* KSrBi (space group P4/nmm): LDA lowest optical phonon at the zone centre (negative if imaginary) 31.17 cm⁻¹, onset of strong absorption (10 per μm) 1.593 eV, reflectance at 589 nm 36.84 %, refractive index at 589 nm 3.679, extinction coefficient at 589 nm 1.187, refractive index at 193 nm 0.664
* Hf$_{2}$In$_{2}$C (space group R-3m): PET-OMAD-S (machine-learned potential) lowest optical phonon at the zone centre (negative if imaginary) 52.13 cm⁻¹
* Hf7Mo (space group P4/mmm): SevenNet-0 (machine-learned potential) lowest optical phonon at the zone centre (negative if imaginary) 22.23 cm⁻¹
* ScAuLiAl (space group F-43m): PBEsol lowest optical phonon at the zone centre (negative if imaginary) 176.2 cm⁻¹
* V$_{5}$CuOs$_{4}$ (space group P4/mmm): PBEsol lowest optical phonon at the zone centre (negative if imaginary) 60.18 cm⁻¹
* La2CoAg (space group P21/m): PET-OMat-S (machine-learned potential) (remark: doubtful: it relaxed to a cell whose proportions differ from the given one's by over 8%) lowest optical phonon at the zone centre (negative if imaginary) 37.81 cm⁻¹
* Ta$_{7}$W$_{5}$ (space group Cmmm): EAM (force field) lowest optical phonon at the zone centre (negative if imaginary) 80.11 cm⁻¹
* ScGeTaO$_{6}$ (space group P4$_{2}$nm): PBEsol lowest optical phonon at the zone centre (negative if imaginary) 77.16 cm⁻¹, mean electronic relative permittivity 5.073, long-wavelength refractive index (mean over directions) 2.252, birefringence (extraordinary less ordinary index) 0.121
* Pb3Sn2S3Te2 (space group R3m): PET-OMAD-S (machine-learned potential) lowest optical phonon at the zone centre (negative if imaginary) 32.27 cm⁻¹
* Cs$_{2}$ScBr$_{5}$ (space group P4/mmm): PET-OMAD-S (machine-learned potential) lowest optical phonon at the zone centre (negative if imaginary) 36.39 cm⁻¹
* Pd$_{2}$PtAuZn (space group Cmcm): PBEsol lowest optical phonon at the zone centre (negative if imaginary) 75.61 cm⁻¹
* ordered Cd$_{0.8}$Zn$_{0.2}$S$_{0.6}$Te$_{0.4}$ (space group Cm): MACE-MPA-0 (machine-learned potential) lowest optical phonon at the zone centre (negative if imaginary) 39.75 cm⁻¹